Crystal  Symmetry  System  experiment  Method  Result
L10 NiPt  P4/mmm  -  -  PBEsol+DMFT  largest local d moment surviving at long times in the paramagnet 0.328 μ_B; maximum short-time (τ = 0) d-shell moment 1.065 μ_B
cubic SrTiO3  -  -  band gap = 3.2 eV (298 K)  WC  calculated largest E_g near the Fermi energy 1.837 eV; calculated highest occupied to lowest unoccupied eigenvalue gap 1.837 eV
rhombohedral Sc4RhNi2  No. 166  -  -  vdW-DF-cx  calculated energy gap 0.00 eV
β-ZnMoO4  -  Au incorporated on the Mo sublattice, 1 out of 4  -  r²SCAN  cell parameter a 4.646 angstrom; cell length b 5.687 angstrom; cell length c 4.978 angstrom; mean distance between the dopant and its 4 nearest neighbours 1.980 angstrom; relative change in mean atomic volume 0.594 %